Simulation summary

crystal, case, functional, remark, thermochemical threshold at 0 K [eV]
the gas-phase dissociative ionization e⁻ + TeCl(NCO) → TeCl + NCO⁺ + 2 e⁻, -, CCSD(T)//ωB97X-D3(BJ), not checked against measurements, 14.19
F atom elimination from InFBr2 upon gas-phase electron capture to leave the InBr2⁻ anion, -, CCSD(T)//ωB97X-D3(BJ), not checked against measurements, 1.15
gas-phase dissociative electron attachment e⁻ + SiCpH → SiCp + H⁻, -, ωB97M-V//ωB97X-D3(BJ), not checked against measurements, 2.39
the gas-phase dissociative ionization e⁻ + ZnCl(hfac) → Zn(hfac) + Cl⁺ + 2 e⁻, hfac: hexafluoroacetylacetonato, r2SCAN-D4//ωB97X-D3(BJ), not checked against measurements, 17.44
electron-impact cracking of AlH2(OSiH3) gas to AlH(OSiH3)⁺ + H + 2e⁻, -, PBE0-D3(BJ)//ωB97X-D3(BJ), not checked against measurements, 10.47
gas-phase ion-pair formation e⁻ + SnMeF3 → SnF3⁻ + CH3⁺ + e⁻, -, PBE0-D3(BJ)//ωB97X-D3(BJ), not checked against measurements, 8.93
gas-phase dissociative ionization e⁻ + MePO3H2 → CH3PO2OH + H⁺ + 2 e⁻, parent molecule: methylphosphonic acid, PBE0-D3(BJ)//ωB97X-D3(BJ), not checked against measurements, 18.23
electron-induced heterolytic cleavage Si(GeH3)F3 → Si(GeH3)F2⁺ + F⁻ in the gas phase, -, ωB97M-V//ωB97X-D3(BJ), not checked against measurements, 10.77